Relaxed structures from a DFT study of Ag on Ir's site at the 1/2⟨110⟩ 60° dislocation in Ir (Fm-3m)

They can include metastable forms and reference structures, such as a clean host or a free molecule. Learned potentials proposed many of the starting structures, and made any amorphous part.

The defect in the dipole's cell (AgIr629), relaxed in PBEsol with the first 417 atoms held:
630
Lattice="41.2196 0 -0.6772 1.2199 26.5685 0.7014 0 0 8.1259" pbc="T T T"
Ir 34.02 0.874 -0.262
Ir 29.19 1.041 -0.292
Ir 24.336 1.26 -0.314
Ir 38.848 0.854 -0.192
Ir 35.643 3.057 -0.193
Ir 30.854 3.17 -0.224
Ir 26.027 3.374 -0.24
Ir 32.51 5.323 -0.163
Ir 27.737 5.492 -0.171
Ir 22.82 5.698 -0.175
Ir 40.429 3.069 -0.131
Ir 37.247 5.254 -0.142
Ir 24.94 7.872 -0.109
Ir 20.484 8.04 -0.073
Ir 26.536 10.019 -0.053
Ir 16.011 7.983 0.024
Ir 21.998 10.23 -0.01
Ir 23.564 12.403 0.025
Ir 17.475 10.246 0.074
Ir 19.005 12.484 0.07
Ir 15.953 14.682 0.139
Ir 20.551 14.695 0.09
Ir 22.118 16.889 0.12
Ir 12.946 10.178 0.213
Ir 14.444 12.432 0.158
Ir 11.351 14.57 0.23
Ir 23.715 19.074 0.159
Ir 25.382 21.24 0.206
Ir 11.497 7.925 0.259
Ir 9.859 12.287 0.304
Ir 27.056 23.379 0.269
Ir 28.732 25.497 0.338
Ir 23.893 25.694 0.313
Ir 8.376 9.992 0.387
Ir 5.27 12.09 0.448
Ir 6.76 14.384 0.36
Ir 2.274 7.549 0.544
Ir 6.922 7.704 0.468
Ir 3.773 9.811 0.503
Ir 2.463 0.949 0.604
Ir 3.997 3.19 0.607
Ir 0.762 5.301 0.563
Ir 5.506 5.436 0.586
Ir 7.292 1.122 0.678
Ir 8.803 3.365 0.669
Ir 10.305 5.602 0.677
Ir 12.145 1.304 0.775
Ir 17.028 1.386 0.948
Ir 13.699 3.519 0.879
Ir 21.9 1.357 1.022
Ir 18.641 3.585 1.041
Ir 36.431 0.846 1.119
Ir 31.609 0.943 1.074
Ir 26.766 1.15 1.052
Ir 33.252 3.097 1.143
Ir 28.447 3.265 1.122
Ir 23.597 3.489 1.104
Ir 15.245 5.711 1.092
Ir 38.034 3.048 1.187
Ir 34.88 5.274 1.2
Ir 39.614 5.263 1.228
Ir 30.131 5.398 1.186
Ir 25.317 5.599 1.183
Ir 20.22 5.746 1.175
Ir 27.206 7.746 1.238
Ir 18.258 8.008 1.315
Ir 22.705 7.995 1.259
Ir 24.265 10.141 1.319
Ir 2.131 25.277 1.271
Ir 19.733 10.259 1.379
Ir 21.284 12.469 1.398
Ir 22.851 14.649 1.43
Ir 5.482 23.209 1.39
Ir 6.988 25.452 1.382
Ir 13.752 7.978 1.495
Ir 15.216 10.219 1.49
Ir 16.726 12.467 1.462
Ir 13.652 14.636 1.533
Ir 18.251 14.704 1.465
Ir 24.428 16.827 1.468
Ir 15.171 16.891 1.512
Ir 19.802 16.921 1.481
Ir 12.038 19.034 1.535
Ir 16.707 19.131 1.51
Ir 21.382 19.122 1.511
Ir 8.789 21.141 1.481
Ir 13.537 21.285 1.504
Ir 18.272 21.353 1.531
Ir 10.291 23.387 1.456
Ir 15.081 23.522 1.514
Ir 11.82 25.629 1.454
Ir 12.154 12.372 1.579
Ir 9.054 14.484 1.645
Ir 10.546 16.768 1.584
Ir 7.398 18.868 1.626
Ir 23.007 21.306 1.554
Ir 24.653 23.467 1.613
Ir 19.867 23.557 1.579
Ir 16.652 25.742 1.564
Ir 21.483 25.749 1.647
Ir 9.222 7.81 1.74
Ir 10.664 10.097 1.656
Ir 7.565 12.187 1.735
Ir 5.95 16.577 1.71
Ir 26.309 25.604 1.682
Ir 6.079 9.893 1.807
Ir 0.049 0.886 1.904
Ir 1.602 3.119 1.934
Ir 3.131 5.362 1.928
Ir 4.603 7.618 1.871
Ir 4.875 1.031 1.997
Ir 6.399 3.274 1.99
Ir 7.892 5.521 1.958
Ir 9.719 1.218 2.072
Ir 11.224 3.461 2.081
Ir 14.583 1.353 2.225
Ir 19.468 1.397 2.347
Ir 16.165 3.555 2.34
Ir 12.782 5.647 2.277
Ir 34.02 0.874 2.447
Ir 29.19 1.041 2.416
Ir 24.336 1.26 2.395
Ir 21.138 3.581 2.435
Ir 38.848 0.854 2.517
Ir 35.643 3.057 2.515
Ir 30.854 3.17 2.485
Ir 26.027 3.374 2.469
Ir 32.51 5.323 2.546
Ir 27.737 5.492 2.538
Ir 17.706 5.741 2.507
Ir 22.82 5.698 2.534
Ir 40.429 3.069 2.577
Ir 37.247 5.254 2.567
Ir 24.94 7.872 2.6
Ir 20.484 8.04 2.636
Ir 16.011 7.983 2.732
Ir 26.536 10.019 2.656
Ir 21.998 10.23 2.698
Ir 23.564 12.403 2.733
Ir 4.559 25.355 2.693
Ir 17.475 10.246 2.783
Ir 19.005 12.484 2.778
Ir 15.953 14.682 2.848
Ir 20.551 14.695 2.799
Ir 17.486 16.921 2.847
Ir 22.118 16.889 2.828
Ir 6.395 21.055 2.807
Ir 11.166 21.22 2.848
Ir 7.888 23.301 2.78
Ir 12.688 23.464 2.837
Ir 9.407 25.544 2.772
Ir 12.946 10.178 2.922
Ir 14.444 12.432 2.867
Ir 11.351 14.57 2.938
Ir 12.857 16.839 2.896
Ir 9.711 18.96 2.923
Ir 14.371 19.093 2.871
Ir 19.045 19.142 2.863
Ir 23.715 19.074 2.867
Ir 25.382 21.24 2.915
Ir 15.905 21.333 2.87
Ir 20.639 21.343 2.898
Ir 17.475 23.554 2.904
Ir 14.233 25.7 2.857
Ir 11.497 7.925 2.968
Ir 9.859 12.287 3.013
Ir 8.244 16.68 2.993
Ir 27.056 23.379 2.977
Ir 22.258 23.529 2.953
Ir 28.732 25.497 3.046
Ir 23.893 25.694 3.022
Ir 19.07 25.762 2.969
Ir 8.376 9.992 3.096
Ir 6.76 14.384 3.069
Ir 6.922 7.704 3.177
Ir 3.773 9.811 3.212
Ir 5.27 12.09 3.156
Ir 2.463 0.949 3.312
Ir 3.997 3.19 3.316
Ir 0.762 5.301 3.272
Ir 5.506 5.436 3.295
Ir 2.274 7.549 3.253
Ir 7.292 1.122 3.386
Ir 8.803 3.365 3.377
Ir 10.305 5.602 3.386
Ir 12.145 1.304 3.484
Ir 13.699 3.519 3.587
Ir 17.028 1.386 3.657
Ir 21.9 1.357 3.731
Ir 18.641 3.585 3.749
Ir 36.431 0.846 3.828
Ir 31.609 0.943 3.783
Ir 26.766 1.15 3.761
Ir 28.447 3.265 3.831
Ir 23.597 3.489 3.813
Ir 15.245 5.711 3.801
Ir 38.034 3.048 3.895
Ir 33.252 3.097 3.852
Ir 34.88 5.274 3.908
Ir 39.614 5.263 3.937
Ir 30.131 5.398 3.894
Ir 25.317 5.599 3.892
Ir 20.22 5.746 3.883
Ir 27.206 7.746 3.947
Ir 18.258 8.008 4.023
Ir 22.705 7.995 3.968
Ir 24.265 10.141 4.028
Ir 2.131 25.277 3.98
Ir 19.733 10.259 4.088
Ir 21.284 12.469 4.106
Ir 22.851 14.649 4.139
Ir 5.482 23.209 4.098
Ir 6.988 25.452 4.091
Ir 13.752 7.978 4.203
Ir 15.216 10.219 4.199
Ir 16.726 12.467 4.17
Ir 13.652 14.636 4.241
Ir 18.251 14.704 4.174
Ir 24.428 16.827 4.177
Ir 15.171 16.891 4.221
Ir 19.802 16.921 4.19
Ir 12.038 19.034 4.244
Ir 16.707 19.132 4.218
Ir 21.382 19.122 4.219
Ir 8.789 21.141 4.19
Ir 13.537 21.285 4.213
Ir 18.272 21.353 4.239
Ir 10.291 23.387 4.164
Ir 15.081 23.522 4.222
Ir 11.82 25.629 4.163
Ir 12.154 12.372 4.288
Ir 10.546 16.768 4.292
Ir 7.398 18.868 4.335
Ir 23.007 21.306 4.263
Ir 24.653 23.467 4.322
Ir 19.867 23.557 4.287
Ir 16.652 25.742 4.273
Ir 9.222 7.81 4.449
Ir 10.664 10.097 4.365
Ir 7.565 12.187 4.444
Ir 9.054 14.484 4.353
Ir 5.95 16.577 4.419
Ir 26.309 25.604 4.39
Ir 21.483 25.749 4.355
Ir 6.079 9.893 4.516
Ir 0.049 0.886 4.613
Ir 1.602 3.119 4.642
Ir 3.131 5.362 4.637
Ir 4.603 7.618 4.579
Ir 4.875 1.031 4.705
Ir 6.399 3.274 4.699
Ir 7.892 5.521 4.667
Ir 9.719 1.218 4.78
Ir 11.224 3.461 4.79
Ir 14.583 1.353 4.933
Ir 16.165 3.555 5.048
Ir 12.782 5.647 4.985
Ir 29.19 1.041 5.125
Ir 24.336 1.26 5.103
Ir 19.468 1.397 5.056
Ir 21.138 3.581 5.144
Ir 34.02 0.874 5.156
Ir 38.848 0.854 5.226
Ir 35.643 3.057 5.224
Ir 30.854 3.17 5.194
Ir 26.027 3.374 5.178
Ir 27.737 5.492 5.246
Ir 17.706 5.741 5.216
Ir 22.82 5.698 5.243
Ir 40.429 3.069 5.286
Ir 32.51 5.323 5.254
Ir 37.247 5.254 5.275
Ir 24.94 7.872 5.308
Ir 20.484 8.04 5.344
Ir 16.011 7.983 5.441
Ir 26.536 10.019 5.365
Ir 21.998 10.23 5.407
Ir 23.564 12.403 5.442
Ir 4.559 25.355 5.402
Ir 17.475 10.246 5.492
Ir 19.005 12.484 5.487
Ir 20.551 14.695 5.508
Ir 22.118 16.889 5.537
Ir 6.395 21.055 5.516
Ir 7.888 23.301 5.489
Ir 12.688 23.464 5.546
Ir 9.407 25.544 5.481
Ir 12.946 10.178 5.63
Ir 14.444 12.432 5.576
Ir 11.351 14.57 5.647
Ir 15.953 14.682 5.556
Ir 12.857 16.839 5.605
Ir 17.486 16.921 5.556
Ir 9.711 18.96 5.631
Ir 14.371 19.093 5.58
Ir 19.045 19.142 5.572
Ir 23.715 19.074 5.576
Ir 11.166 21.22 5.557
Ir 25.382 21.24 5.623
Ir 15.905 21.333 5.579
Ir 20.639 21.343 5.607
Ir 17.475 23.554 5.613
Ir 14.233 25.7 5.565
Ir 11.497 7.925 5.676
Ir 9.859 12.287 5.722
Ir 8.244 16.68 5.702
Ir 27.056 23.379 5.686
Ir 22.258 23.529 5.662
Ir 23.893 25.694 5.73
Ir 19.07 25.762 5.678
Ir 8.376 9.992 5.804
Ir 6.76 14.384 5.778
Ir 28.732 25.497 5.755
Ir 6.922 7.704 5.885
Ir 3.773 9.811 5.921
Ir 5.27 12.09 5.865
Ir 2.463 0.949 6.021
Ir 3.997 3.19 6.024
Ir 0.762 5.301 5.981
Ir 5.506 5.436 6.003
Ir 2.274 7.549 5.961
Ir 7.292 1.122 6.095
Ir 8.803 3.365 6.086
Ir 10.305 5.602 6.094
Ir 12.145 1.304 6.192
Ir 13.699 3.519 6.296
Ir 17.028 1.386 6.366
Ir 21.9 1.357 6.439
Ir 36.431 0.846 6.537
Ir 31.609 0.943 6.492
Ir 26.766 1.15 6.47
Ir 28.447 3.265 6.539
Ir 23.597 3.489 6.521
Ir 18.641 3.585 6.458
Ir 15.245 5.711 6.509
Ir 38.034 3.048 6.604
Ir 33.252 3.097 6.561
Ir 34.88 5.274 6.617
Ir 39.614 5.263 6.645
Ir 30.131 5.398 6.603
Ir 25.317 5.599 6.6
Ir 20.22 5.746 6.592
Ir 27.206 7.746 6.655
Ir 18.258 8.008 6.732
Ir 22.705 7.995 6.677
Ir 24.265 10.141 6.737
Ir 2.131 25.277 6.689
Ir 19.733 10.259 6.796
Ir 21.284 12.469 6.815
Ir 22.851 14.649 6.848
Ir 5.482 23.209 6.807
Ir 6.988 25.452 6.799
Ir 13.752 7.978 6.912
Ir 15.216 10.219 6.908
Ir 16.726 12.467 6.879
Ir 18.251 14.704 6.882
Ir 24.428 16.827 6.886
Ir 15.171 16.891 6.929
Ir 19.802 16.921 6.899
Ir 16.707 19.132 6.927
Ir 21.382 19.122 6.928
Ir 8.789 21.141 6.899
Ir 13.537 21.285 6.922
Ir 18.272 21.353 6.948
Ir 10.291 23.387 6.873
Ir 15.081 23.522 6.931
Ir 11.82 25.629 6.871
Ir 12.154 12.372 6.997
Ir 13.652 14.636 6.95
Ir 10.546 16.768 7.001
Ir 7.398 18.868 7.043
Ir 12.038 19.034 6.952
Ir 23.007 21.306 6.971
Ir 24.653 23.467 7.03
Ir 19.867 23.557 6.996
Ir 16.652 25.742 6.982
Ir 10.664 10.097 7.074
Ir 9.054 14.484 7.062
Ir 5.95 16.577 7.128
Ir 26.309 25.604 7.099
Ir 21.483 25.749 7.064
Ir 9.222 7.81 7.158
Ir 6.079 9.893 7.224
Ir 7.565 12.187 7.153
Ir 0.049 0.886 7.322
Ir 3.131 5.362 7.346
Ir 4.603 7.618 7.288
Ir 4.875 1.031 7.414
Ir 1.602 3.119 7.351
Ir 6.399 3.274 7.407
Ir 7.892 5.521 7.376
Ir 9.719 1.218 7.489
Ir 11.224 3.461 7.498
Ir 14.583 1.353 7.642
Ir 12.782 5.647 7.694
Ir 19.468 1.397 7.765
Ir 16.165 3.555 7.757
Ir 21.138 3.581 7.852
Ir 17.706 5.741 7.925
Ir 4.559 25.355 8.11
Ir 6.395 21.055 8.225
Ir 7.888 23.301 8.198
Ir 9.407 25.544 8.19
Ir 12.857 16.839 8.313
Ir 17.486 16.921 8.265
Ir 9.711 18.96 8.34
Ir 14.371 19.093 8.289
Ir 19.045 19.142 8.28
Ir 11.166 21.22 8.266
Ir 15.905 21.333 8.287
Ir 20.639 21.343 8.316
Ir 12.688 23.464 8.254
Ir 17.475 23.554 8.321
Ir 14.233 25.7 8.274
Ir 8.244 16.68 8.411
Ir 22.258 23.529 8.371
Ir 19.07 25.762 8.387
Ir 34.147 7.498 -0.119
Ir 38.822 7.468 -0.116
Ir 29.501 7.638 -0.12
Ir 35.734 9.69 -0.087
Ir 40.367 9.702 -0.113
Ir 31.116 9.813 -0.074
Ir 37.291 11.897 -0.067
Ir 38.811 14.143 -0.056
Ir 40.336 16.381 -0.077
Ir 41.803 18.628 -0.057
Ir 32.69 11.977 -0.034
Ir 28.118 12.181 -0.008
Ir 34.253 14.118 -0.005
Ir 29.708 14.349 0.035
Ag 35.817 16.345 0.025
Ir 25.145 14.571 0.064
Ir 31.288 16.506 0.082
Ir 26.727 16.74 0.108
Ir 32.867 18.636 0.139
Ir 37.293 18.653 0.103
Ir 28.339 18.902 0.159
Ir 35.247 20.881 0.22
Ir 30.178 21.048 0.212
Ir 40.242 20.885 0.27
Ir 36.84 23.026 0.343
Ir 31.897 23.158 0.287
Ir 3.663 16.477 0.445
Ir 38.467 25.217 0.428
Ir 33.593 25.283 0.366
Ir 2.171 14.211 0.514
Ir 41.782 23.076 0.465
Ir 0.671 11.952 0.551
Ir 36.484 7.468 1.237
Ir 41.159 7.496 1.234
Ir 31.817 7.557 1.233
Ir 41.102 14.159 1.25
Ir 33.419 9.731 1.275
Ir 38.052 9.677 1.257
Ir 28.818 9.903 1.288
Ir 34.99 11.914 1.307
Ir 39.591 11.914 1.261
Ir 30.4 12.072 1.333
Ir 36.547 14.091 1.34
Ir 38.095 16.365 1.341
Ir 3.972 20.985 1.344
Ir 25.841 12.299 1.362
Ir 31.986 14.239 1.372
Ir 27.43 14.465 1.405
Ir 33.537 16.413 1.437
Ir 39.548 18.622 1.396
Ir 29.01 16.631 1.452
Ir 35.073 18.621 1.511
Ir 30.617 18.785 1.507
Ir 26.036 19.001 1.514
Ir 32.642 20.937 1.568
Ir 37.78 20.871 1.599
Ir 27.769 21.152 1.565
Ir 29.471 23.273 1.632
Ir 39.324 23.045 1.743
Ir 34.338 23.057 1.66
Ir 36.028 25.22 1.746
Ir 31.159 25.387 1.704
Ir 4.466 14.286 1.793
Ir 40.912 25.244 1.847
Ir 1.461 9.747 1.894
Ir 2.971 12.011 1.859
Ir 1.387 16.411 1.884
Ir 2.838 18.654 1.851
Ir 1.477 20.937 2.422
Ir 34.148 7.498 2.589
Ir 38.823 7.466 2.593
Ir 29.502 7.64 2.589
Ir 35.733 9.687 2.622
Ir 40.367 9.701 2.596
Ir 31.113 9.808 2.636
Ir 37.293 11.896 2.639
Ir 38.822 14.136 2.649
Ir 40.34 16.378 2.624
Ir 32.692 11.981 2.675
Ir 28.117 12.181 2.701
Ir 34.268 14.161 2.7
Ir 29.707 14.348 2.743
Ir 41.804 18.63 2.652
Ir 3.046 23.115 2.666
Ir 25.146 14.57 2.772
Ir 35.816 16.363 2.764
Ir 31.283 16.507 2.788
Ir 26.725 16.741 2.816
Ir 37.309 18.574 2.789
Ir 32.849 18.648 2.859
Ir 28.339 18.902 2.867
Ir 35.227 20.892 2.934
Ir 30.179 21.048 2.92
Ir 40.241 20.883 2.981
Ir 31.898 23.16 2.996
Ir 5.105 18.754 3.079
Ir 36.838 23.021 3.052
Ir 38.465 25.216 3.137
Ir 33.594 25.285 3.072
Ir 2.172 14.211 3.222
Ir 3.665 16.476 3.152
Ir 41.78 23.074 3.175
Ir 0.67 11.952 3.259
Ir 36.486 7.467 3.946
Ir 41.159 7.497 3.943
Ir 31.818 7.557 3.943
Ir 33.42 9.736 3.983
Ir 38.049 9.691 3.966
Ir 28.818 9.904 3.997
Ir 34.991 11.922 4.013
Ir 39.593 11.914 3.969
Ir 30.4 12.073 4.042
Ir 36.545 14.125 4.035
Ir 41.106 14.157 3.958
Ir 38.087 16.354 4.039
Ir 25.841 12.299 4.071
Ir 31.986 14.235 4.081
Ir 27.43 14.467 4.114
Ir 33.551 16.407 4.126
Ir 39.546 18.623 4.108
Ir 3.974 20.984 4.053
Ir 29.021 16.629 4.16
Ir 35.083 18.592 4.193
Ir 30.609 18.786 4.219
Ir 26.037 19 4.222
Ir 32.65 20.944 4.276
Ir 37.769 20.856 4.296
Ir 27.771 21.152 4.273
Ir 29.472 23.274 4.34
Ir 34.346 23.058 4.368
Ir 31.16 25.386 4.412
Ir 4.465 14.287 4.502
Ir 39.318 23.042 4.451
Ir 36.028 25.222 4.455
Ir 1.461 9.747 4.603
Ir 2.972 12.011 4.568
Ir 1.374 16.411 4.594
Ir 2.838 18.651 4.559
Ir 40.908 25.241 4.554
Ir 1.48 20.936 5.13
Ir 34.148 7.498 5.298
Ir 38.823 7.466 5.3
Ir 29.501 7.64 5.297
Ir 35.733 9.688 5.33
Ir 40.367 9.701 5.304
Ir 31.113 9.808 5.343
Ir 37.294 11.892 5.346
Ir 40.343 16.376 5.34
Ir 32.691 11.98 5.382
Ir 28.117 12.182 5.41
Ir 38.826 14.13 5.355
Ir 34.267 14.16 5.424
Ir 35.827 16.348 5.41
Ir 41.803 18.627 5.362
Ir 3.048 23.114 5.375
Ir 29.706 14.348 5.453
Ir 25.145 14.57 5.481
Ir 31.285 16.508 5.504
Ir 26.726 16.74 5.525
Ir 37.305 18.574 5.523
Ir 32.857 18.648 5.559
Ir 28.337 18.902 5.577
Ir 35.211 20.888 5.647
Ir 30.179 21.048 5.629
Ir 40.242 20.882 5.69
Ir 31.898 23.16 5.705
Ir 5.105 18.754 5.788
Ir 36.83 23.016 5.757
Ir 38.461 25.215 5.845
Ir 33.594 25.284 5.785
Ir 2.172 14.211 5.931
Ir 3.665 16.476 5.861
Ir 41.782 23.074 5.882
Ir 0.67 11.952 5.968
Ir 36.484 7.467 6.654
Ir 41.159 7.496 6.651
Ir 31.817 7.556 6.651
Ir 33.419 9.731 6.69
Ir 38.051 9.678 6.674
Ir 28.818 9.903 6.706
Ir 34.991 11.915 6.72
Ir 39.591 11.913 6.68
Ir 30.399 12.072 6.75
Ir 36.554 14.08 6.719
Ir 41.102 14.159 6.67
Ir 38.101 16.348 6.727
Ir 25.841 12.299 6.78
Ir 31.985 14.238 6.79
Ir 27.43 14.465 6.822
Ir 33.537 16.403 6.816
Ir 39.543 18.616 6.819
Ir 3.973 20.985 6.762
Ir 29.01 16.631 6.869
Ir 35.09 18.611 6.89
Ir 30.617 18.786 6.927
Ir 26.035 19.001 6.931
Ir 32.639 20.937 6.986
Ir 37.787 20.878 6.994
Ir 27.769 21.152 6.982
Ir 29.471 23.274 7.049
Ir 34.336 23.055 7.081
Ir 31.159 25.387 7.121
Ir 4.465 14.287 7.211
Ir 39.326 23.048 7.16
Ir 36.027 25.219 7.163
Ir 1.461 9.747 7.311
Ir 2.971 12.011 7.276
Ir 1.387 16.41 7.301
Ir 2.839 18.653 7.267
Ir 40.911 25.244 7.262
Ir 1.48 20.936 7.839
Ir 3.047 23.115 8.083
Ir 5.105 18.754 8.497
